First-principles data

crystal & symmetry & method & computed E$_g$^SOC [eV] \\
\hline
Sc$_{12}$Cu$_5$Bi & Immm, No. 71 & r²SCAN & 0.00 \\